HSE06 run on ordered MgSi0.5Ge0.5As2 [#82] finished: enthalpy of formation = -0.38 eV atom⁻¹
r2SCAN run on Cs2PoBr2Cl4 [#139] finished: enthalpy of formation = -1.57 eV atom⁻¹
MS0 run on NaMgLa2 intermetallic [#25] finished: enthalpy of formation = 0.10 eV atom⁻¹
revTPSS run on In5As4Sb [R3m] (remark: doubtful: it includes the strain energy of another functional's geometry) finished: enthalpy of formation = -0.13 eV atom⁻¹